Within optB88-vdW//rev-vdW-DF2, the reaction Ni(CH2CHCH2)(Cp)* → Ni(CH2CCH2)(Cp)* + H* on Si-terminated NiSi2(111) precovered with 5.2 CH2CHCH2 per nm² (1.15 nm² of surface per periodic cell) (remark: the same calculation in rev-vdW-DF2 missed its lab check on clean surfaces' barriers; the layer has a lower arrangement that the search missed; the surface itself rearranges; counts from the reactant's rearranged layer; the top may be too high, as its layer is in a higher form than the reactant's; the search may have missed a lower arrangement of the layer; it binds differently on the clean surface; the clean surface's value is doubtful) is found to have a transition-state energy relative to that on the clean surface, both referenced to the gas phase of 2.60 eV.

Within rev-vdW-DF2, the reaction H2* → 2 H* on Si-terminated IrSi(011) (axes b < a < c) precovered with 8.9 Cl per nm² (1.57 nm² of surface per periodic cell) (remark: this method missed its lab check on clean surfaces' barriers; it binds differently on the clean surface; the clean surface's value is doubtful) is found to have a transition-state energy relative to that on the clean surface, both referenced to the gas phase of -0.42 eV.